formula  space group  theory  result
Cs2BeHfTe4  Fddd  r2SCAN+rVV10  energy above hull (E_hull) 32 meV atom⁻¹; cohesive energy (E_coh) 3.77 eV atom⁻¹; mass density 4.97 g/cm^3; energy of formation including the spin-orbit interaction -0.999 eV atom⁻¹
CaGa4S7  Pmn21  r2SCAN+SOC  valence-band spin-splitting energy 1 meV; conduction band spin-splitting energy 0.00 meV
C12H22B12Cl12N4  P-1  r2SCAN+rVV10  volume 12.6 Å³/atom
K5I4Cl  Immm  r2SCAN+rVV10  mh* (∥ a) 0.92 mₑ; mh* (∥ b) 3.2 mₑ; hole mass parallel to the c-axis 18 mₑ